Simulation summary

* BaCa6O(PO4)4 [R-3m], (12-32) surface: DFT (r2SCAN) (remark: perhaps lowered by a distortion) γ_surf 0.9 J m-2
* triclinic Ga31 Ho1 O48(210) [#1]: DFT (r2SCAN) γ_surf 1.3 J m-2
* rhombohedral N8 Sc5 Ti3(01-12) [#166]: DFT (r2SCAN) γ_surf 1.4 J m-2
* triclinic As1 S1 Si1(001) [#2]: r2SCAN+rVV10 γ_surf 0.1 J m-2
* hexagonal S1 Sb3 Zr5(21-32) [#193]: r2SCAN+rVV10 γ_surf 1.4 J m-2
* Nb6RuZn [Pm-3], (110) surface: DFT (r2SCAN) γ_surf 2.7 J m-2
* Mg2NiO3 [C2/m], (131) surface: r2SCAN+U+rVV10 γ_surf 1.3 J m-2
* orthorhombic Cu1 Fe2 Ge2(012) [#51]: DFT (r2SCAN) γ_surf 1.6 J m-2